{"compound": "O + Y system (two neutral atoms in free space)", "system": "collision: head-on, energy: CM frame, electronic state: lowest found", "method": "scalar-relativistic PBE0", "remark": "not checked against measurements", "internuclear separation at closest approach for E = 1 eV [Å]": 1.316, "internuclear separation at closest approach for E = 3 eV [Å]": 1.279, "internuclear separation at closest approach for E = 10 eV [Å]": 1.185, "internuclear separation at closest approach for E = 30 eV [Å]": 1.038, "internuclear separation at closest approach for E = 100 eV [Å]": 0.839, "internuclear separation at closest approach for E = 300 eV [Å]": 0.644}
{"compound": "an isolated pair of neutral He and Ne atoms", "system": "lowest electronic state found, head-on collision, by centre-of-mass energy", "method": "scalar-relativistic LDA", "remark": "the same calculation in r2SCAN missed its lab check on noble gases' repulsion below 80 eV", "internuclear separation at closest approach for E = 1 eV [Å]": 1.502, "internuclear separation at closest approach for E = 3 eV [Å]": 1.268, "internuclear separation at closest approach for E = 10 eV [Å]": 0.991, "internuclear separation at closest approach for E = 30 eV [Å]": 0.701, "internuclear separation at closest approach for E = 100 eV [Å]": 0.4126, "internuclear separation at closest approach for E = 300 eV [Å]": 0.2605}
{"compound": "Ca + Cu system (two neutral atoms in free space)", "system": "collision: head-on, energy: CM frame, electronic state: lowest found", "method": "scalar-relativistic PBE0", "remark": "not checked against measurements", "internuclear separation at closest approach for E = 1000 eV [Å]": 0.512, "internuclear separation at closest approach for E = 3000 eV [Å]": 0.3435}
{"compound": "F + La system (two neutral atoms in free space)", "system": "collision: head-on, energy: CM frame, electronic state: lowest found", "method": "scalar-relativistic PBE0", "remark": "not checked against measurements", "internuclear separation at closest approach for E = 1000 eV [Å]": 0.4912}
{"compound": "Li + Ba system (two neutral atoms in free space)", "system": "collision: head-on, energy: CM frame, electronic state: lowest found", "method": "scalar-relativistic MP2", "remark": "not checked against measurements", "internuclear separation at closest approach for E = 1 eV [Å]": 2.644, "internuclear separation at closest approach for E = 3 eV [Å]": 1.964, "internuclear separation at closest approach for E = 10 eV [Å]": 1.484, "internuclear separation at closest approach for E = 30 eV [Å]": 1.144, "internuclear separation at closest approach for E = 100 eV [Å]": 0.801, "internuclear separation at closest approach for E = 1000 eV [Å]": 0.3457}
{"compound": "He + Ar system (two neutral atoms in free space)", "system": "collision: head-on, energy: CM frame, electronic state: lowest found", "method": "scalar-relativistic PBE0", "remark": "the same calculation in r2SCAN missed its lab check on noble gases' repulsion below 80 eV", "internuclear separation at closest approach for E = 1 eV [Å]": 1.869, "internuclear separation at closest approach for E = 3 eV [Å]": 1.571, "internuclear separation at closest approach for E = 10 eV [Å]": 1.218, "internuclear separation at closest approach for E = 30 eV [Å]": 0.857, "internuclear separation at closest approach for E = 100 eV [Å]": 0.547, "internuclear separation at closest approach for E = 300 eV [Å]": 0.3587}
{"compound": "an isolated pair of neutral Cl and Te atoms", "system": "lowest electronic state found, head-on collision, by centre-of-mass energy", "method": "scalar-relativistic LDA", "remark": "not checked against measurements", "internuclear separation at closest approach for E = 1 eV [Å]": 1.791, "internuclear separation at closest approach for E = 3 eV [Å]": 1.726, "internuclear separation at closest approach for E = 10 eV [Å]": 1.586, "internuclear separation at closest approach for E = 30 eV [Å]": 1.386, "internuclear separation at closest approach for E = 100 eV [Å]": 1.106, "internuclear separation at closest approach for E = 300 eV [Å]": 0.833}
{"compound": "single gas-phase pair of neutral La atoms", "system": "collision: head-on, energy: CM frame, electronic state: lowest found", "method": "scalar-relativistic ωB97M-V", "remark": "not checked against measurements", "internuclear separation at closest approach for E = 1000 eV [Å]": 0.747, "internuclear separation at closest approach for E = 3000 eV [Å]": 0.538}
{"compound": "an isolated pair of neutral Sn and I atoms", "system": "lowest electronic state found, head-on collision, by centre-of-mass energy", "method": "scalar-relativistic PBE0", "remark": "not checked against measurements", "internuclear separation at closest approach for E = 1 eV [Å]": 2.089, "internuclear separation at closest approach for E = 3 eV [Å]": 2.002, "internuclear separation at closest approach for E = 10 eV [Å]": 1.818, "internuclear separation at closest approach for E = 30 eV [Å]": 1.572, "internuclear separation at closest approach for E = 100 eV [Å]": 1.265, "internuclear separation at closest approach for E = 300 eV [Å]": 1.006}
{"compound": "single gas-phase pair of neutral Tc atoms", "system": "collision: head-on, energy: CM frame, electronic state: lowest found", "method": "scalar-relativistic PBE0", "remark": "not checked against measurements", "internuclear separation at closest approach for E = 1000 eV [Å]": 0.679, "internuclear separation at closest approach for E = 3000 eV [Å]": 0.4811}
{"compound": "Ta + W system (two neutral atoms in free space)", "system": "collision: head-on, energy: CM frame, electronic state: lowest found", "method": "scalar-relativistic Hartree-Fock", "remark": "not checked against measurements", "internuclear separation at closest approach for E = 300 eV [Å]": 0.975, "internuclear separation at closest approach for E = 1000 eV [Å]": 0.753, "internuclear separation at closest approach for E = 3000 eV [Å]": 0.575}
{"compound": "H + I system (two neutral atoms in free space)", "system": "collision: head-on, energy: CM frame, electronic state: lowest found", "method": "scalar-relativistic MP2", "remark": "not checked against measurements", "internuclear separation at closest approach for E = 1 eV [Å]": 1.151, "internuclear separation at closest approach for E = 3 eV [Å]": 1.091, "internuclear separation at closest approach for E = 10 eV [Å]": 0.960, "internuclear separation at closest approach for E = 30 eV [Å]": 0.778, "internuclear separation at closest approach for E = 100 eV [Å]": 0.543, "internuclear separation at closest approach for E = 300 eV [Å]": 0.3613}
{"compound": "an isolated pair of neutral Na and Al atoms", "system": "lowest electronic state found, head-on collision, by centre-of-mass energy", "method": "scalar-relativistic MP2", "remark": "not checked against measurements", "internuclear separation at closest approach for E = 1000 eV [Å]": 0.3447, "internuclear separation at closest approach for E = 3000 eV [Å]": 0.2109}
{"compound": "Ti + Mn system (two neutral atoms in free space)", "system": "collision: head-on, energy: CM frame, electronic state: lowest found", "method": "scalar-relativistic ωB97M-V", "remark": "not checked against measurements", "internuclear separation at closest approach for E = 1000 eV [Å]": 0.504, "internuclear separation at closest approach for E = 3000 eV [Å]": 0.3376}
{"compound": "Ru + Re system (two neutral atoms in free space)", "system": "collision: head-on, energy: CM frame, electronic state: lowest found", "method": "scalar-relativistic r²SCAN", "remark": "not checked against measurements; lacks spin-orbit coupling, which matters here", "internuclear separation at closest approach for E = 1 eV [Å]": 1.685, "internuclear separation at closest approach for E = 3 eV [Å]": 1.636, "internuclear separation at closest approach for E = 10 eV [Å]": 1.525, "internuclear separation at closest approach for E = 30 eV [Å]": 1.370, "internuclear separation at closest approach for E = 100 eV [Å]": 1.157}
{"compound": "an isolated pair of neutral H and Ga atoms", "system": "lowest electronic state found, head-on collision, by centre-of-mass energy", "method": "scalar-relativistic LDA", "remark": "not checked against measurements", "internuclear separation at closest approach for E = 1 eV [Å]": 1.075, "internuclear separation at closest approach for E = 3 eV [Å]": 1.001, "internuclear separation at closest approach for E = 10 eV [Å]": 0.848, "internuclear separation at closest approach for E = 30 eV [Å]": 0.652, "internuclear separation at closest approach for E = 100 eV [Å]": 0.4355, "internuclear separation at closest approach for E = 300 eV [Å]": 0.2863}
{"compound": "Kr + Mo system (two neutral atoms in free space)", "system": "collision: head-on, energy: CM frame, electronic state: lowest found", "method": "scalar-relativistic MP2", "remark": "not checked against measurements; less sure, as one determinant describes the pair poorly", "internuclear separation at closest approach for E = 3 eV [Å]": 2.109}
{"compound": "K + Zr system (two neutral atoms in free space)", "system": "collision: head-on, energy: CM frame, electronic state: lowest found", "method": "scalar-relativistic CCSD(T)", "remark": "not checked against measurements", "internuclear separation at closest approach for E = 1000 eV [Å]": 0.558}
{"compound": "an isolated pair of neutral H and Ne atoms", "system": "lowest electronic state found, head-on collision, by centre-of-mass energy", "method": "scalar-relativistic ωB97M-V", "remark": "not checked against measurements", "internuclear separation at closest approach for E = 1000 eV [Å]": 0.0887}
{"compound": "Ar + Ag system (two neutral atoms in free space)", "system": "collision: head-on, energy: CM frame, electronic state: lowest found", "method": "scalar-relativistic ωB97M-V", "remark": "not checked against measurements", "internuclear separation at closest approach for E = 1000 eV [Å]": 0.577, "internuclear separation at closest approach for E = 3000 eV [Å]": 0.3924}
{"compound": "S + Re system (two neutral atoms in free space)", "system": "collision: head-on, energy: CM frame, electronic state: lowest found", "method": "scalar-relativistic PBE0", "remark": "not checked against measurements; lacks spin-orbit coupling, which matters here", "internuclear separation at closest approach for E = 1 eV [Å]": 1.661, "internuclear separation at closest approach for E = 3 eV [Å]": 1.604, "internuclear separation at closest approach for E = 10 eV [Å]": 1.476, "internuclear separation at closest approach for E = 30 eV [Å]": 1.295, "internuclear separation at closest approach for E = 100 eV [Å]": 1.047}
{"compound": "He + Fe system (two neutral atoms in free space)", "system": "collision: head-on, energy: CM frame, electronic state: lowest found", "method": "scalar-relativistic LDA", "remark": "not checked against measurements", "internuclear separation at closest approach for E = 1 eV [Å]": 1.460, "internuclear separation at closest approach for E = 3 eV [Å]": 1.178, "internuclear separation at closest approach for E = 10 eV [Å]": 0.957, "internuclear separation at closest approach for E = 30 eV [Å]": 0.752, "internuclear separation at closest approach for E = 100 eV [Å]": 0.529, "internuclear separation at closest approach for E = 300 eV [Å]": 0.3625}
{"compound": "an isolated pair of neutral Mo and Sb atoms", "system": "lowest electronic state found, head-on collision, by centre-of-mass energy", "method": "scalar-relativistic MP2", "remark": "not checked against measurements; less sure, as one determinant describes the pair poorly", "internuclear separation at closest approach for E = 10 eV [Å]": 1.755, "internuclear separation at closest approach for E = 30 eV [Å]": 1.520}
{"compound": "Sc + Lu system (two neutral atoms in free space)", "system": "collision: head-on, energy: CM frame, electronic state: lowest found", "method": "scalar-relativistic Hartree-Fock", "remark": "not checked against measurements", "internuclear separation at closest approach for E = 1 eV [Å]": 2.361, "internuclear separation at closest approach for E = 3 eV [Å]": 2.106, "internuclear separation at closest approach for E = 10 eV [Å]": 1.712, "internuclear separation at closest approach for E = 30 eV [Å]": 1.398, "internuclear separation at closest approach for E = 100 eV [Å]": 1.082, "internuclear separation at closest approach for E = 300 eV [Å]": 0.838}
{"compound": "K + Zn system (two neutral atoms in free space)", "system": "collision: head-on, energy: CM frame, electronic state: lowest found", "method": "scalar-relativistic r²SCAN", "remark": "not checked against measurements", "internuclear separation at closest approach for E = 1 eV [Å]": 2.453, "internuclear separation at closest approach for E = 3 eV [Å]": 2.028, "internuclear separation at closest approach for E = 10 eV [Å]": 1.584, "internuclear separation at closest approach for E = 30 eV [Å]": 1.265, "internuclear separation at closest approach for E = 100 eV [Å]": 0.960, "internuclear separation at closest approach for E = 300 eV [Å]": 0.717}
{"compound": "Tc + Tl system (two neutral atoms in free space)", "system": "collision: head-on, energy: CM frame, electronic state: lowest found", "method": "scalar-relativistic Hartree-Fock", "remark": "not checked against measurements", "internuclear separation at closest approach for E = 300 eV [Å]": 0.992, "internuclear separation at closest approach for E = 1000 eV [Å]": 0.746, "internuclear separation at closest approach for E = 3000 eV [Å]": 0.545}
{"compound": "Se + Te system (two neutral atoms in free space)", "system": "collision: head-on, energy: CM frame, electronic state: lowest found", "method": "scalar-relativistic PBE0", "remark": "not checked against measurements", "internuclear separation at closest approach for E = 1000 eV [Å]": 0.673, "internuclear separation at closest approach for E = 3000 eV [Å]": 0.4741}
{"compound": "Cr + In system (two neutral atoms in free space)", "system": "collision: head-on, energy: CM frame, electronic state: lowest found", "method": "scalar-relativistic ωB97M-V", "remark": "not checked against measurements", "internuclear separation at closest approach for E = 1 eV [Å]": 2.115, "internuclear separation at closest approach for E = 3 eV [Å]": 1.953, "internuclear separation at closest approach for E = 10 eV [Å]": 1.680, "internuclear separation at closest approach for E = 30 eV [Å]": 1.406, "internuclear separation at closest approach for E = 100 eV [Å]": 1.104, "internuclear separation at closest approach for E = 300 eV [Å]": 0.838}
{"compound": "Pd + Ir system (two neutral atoms in free space)", "system": "collision: head-on, energy: CM frame, electronic state: lowest found", "method": "scalar-relativistic LDA", "remark": "not checked against measurements", "internuclear separation at closest approach for E = 300 eV [Å]": 0.963, "internuclear separation at closest approach for E = 1000 eV [Å]": 0.735, "internuclear separation at closest approach for E = 3000 eV [Å]": 0.541}
{"compound": "C + Mo system (two neutral atoms in free space)", "system": "collision: head-on, energy: CM frame, electronic state: lowest found", "method": "scalar-relativistic ωB97M-V", "remark": "not checked against measurements", "internuclear separation at closest approach for E = 1000 eV [Å]": 0.4002, "internuclear separation at closest approach for E = 3000 eV [Å]": 0.2563}
{"compound": "Mg + Lu system (two neutral atoms in free space)", "system": "collision: head-on, energy: CM frame, electronic state: lowest found", "method": "scalar-relativistic ωB97M-V", "remark": "not checked against measurements", "internuclear separation at closest approach for E = 1000 eV [Å]": 0.534, "internuclear separation at closest approach for E = 3000 eV [Å]": 0.3677}
{"compound": "Ta + Ir system (two neutral atoms in free space)", "system": "collision: head-on, energy: CM frame, electronic state: lowest found", "method": "scalar-relativistic r²SCAN", "remark": "not checked against measurements", "internuclear separation at closest approach for E = 300 eV [Å]": 0.984, "internuclear separation at closest approach for E = 1000 eV [Å]": 0.762, "internuclear separation at closest approach for E = 3000 eV [Å]": 0.580}